Calculated properties

formula; space group; case; theory; remark; result
HfTaCuGeSi2S; P4/nmm; -; r2SCAN; -; magnetic moment 0.0 μB per atom
Lu3Ru4Ge13; Pm-3n; (110) surface, another cut; PBEsol; -; surface energy 1.3 J/m²
MgTi8O6; P2/m; -; r2SCAN; -; formation energy -2.3 eV per atom
TlNbB2O6; Pna2_1; -; r2SCAN; -; "density 5.03 g/cm³; energy above competing phases -4 meV/atom; cohesive energy 6.27 eV/atom"
zirconium; P6_3/mmc; -; PBEsol; -; magnetic moment 0.0 μB per atom
MnAuS2; R-3m; -; r2SCAN; the magnetic order is undecided; "largest atomic moment 3.84 μB; magnetisation 0.58 T; size of the spin polarisation at Fermi level 100 %; lead of parallel spins over the best other order 2 meV per magnetic atom"
Zr2GeSiTe2; P-4m2; -; PBEsol; -; magnetic moment 0.0 μB per atom
Ca2YAgHg2O6; P2_1/m; Na substitutional on Ca (Na(Ca)); the study of a defect (r2SCAN, against HSE06's band edges); -; defect's formation energy in mid-gap, under the growth that favours it -0.24 eV
RbMgAlS3; C2221; -; HSE06; -; calculated band gap 4.2 eV
Ba6N; Pnma; -; r2SCAN+D3; the magnetic order is undecided; "largest atomic moment 0.06 μB; magnetisation 0.03 T; size of the spin polarisation at Fermi level 7 %"
SrCu2Ga; R-3m; N at an interstitial site (N(i)); r2SCAN; in a cell of 12 atoms; "binding energy of one added N atom 0.24 eV; volume that one added N atom takes up 0.6 Å³"
La2Po2O; Ibam; -; r2SCAN; -; volume 30 Å³ per atom
SrPbS2; I4_1/amd; -; r2SCAN+rVV10; -; volume 27 Å³ per atom
Ti3TaC4; Pm-3m; (100) surface, sites: 1; RPA, on RPBE's structures; -; adsorption energy of H in the RPA -0.24 eV
chalcopyrite cadmium silicon arsenide; -; -; SCAN; -; volume 24 Å³ per atom
Mg8Rh4BeB23; Pm; (31-1) surface; r2SCAN; -; surface energy 2.0 J/m²
K2B3C3; P321; -; r2SCAN+rVV10; -; magnetic moment 0.0 μB per atom
B6O3N4; P6_3/m; (0001) face; r2SCAN; -; surface energy 0.1 J/m²
LaRu2Ge2; I4/mmm; (0 0 1) face, differently terminated; PBEsol; -; surface energy 1.3 J/m²
Ba5Sn2O9; C2; (0 0 1) face; r2SCAN; -; surface energy 0.8 J/m²
Fe6Ru7Ga; R-3; -; r2SCAN; -; "largest atomic moment 3.18 μB; magnetisation 0.00 T; size of the spin polarisation at Fermi level 0.00 %; lead of parallel spins over the best other order -58 meV per magnetic atom"
Zr4O2N3; R-3m; (0001) face; r2SCAN; -; surface energy 0.2 J/m²
MgGa2Hf2Se8; P-3m1; -; r2SCAN+rVV10; -; magnetic moment 0.0 μB per atom
Pt3Cu5; P63/mmc; -; r2SCAN; -; magnetic moment 0.0 μB per atom
AgAu2Sc2InO6; C2/m; -; HSE06; -; calculated least direct gap 2.47 eV
alpha-Mn-type W5Re24; -; -; r2SCAN; -; magnetic moment 0.0 μB per atom
NbGa2; I4_1/amd; -; r2SCAN; -; bulk modulus 139 GPa
ZnGa3ON3; P1; -; r2SCAN+rVV10; -; volume 11 Å³ per atom
Ba5Pa4O15; P-3c1; compare: mixture; PBEsol; -; "volume in PBEsol 16.84 Å³ per atom; formation energy in PBEsol -3.382 eV per atom"
CsRbNi12In14; P-3m1; -; r2SCAN+rVV10; -; volume 20 Å³ per atom
Cu7GaAl6O14; C2/m; -; HSE06; -; calculated band gap 3.3 eV
Y2Si2O7; P21/m; (001) surface; r2SCAN; -; surface energy 1.1 J/m²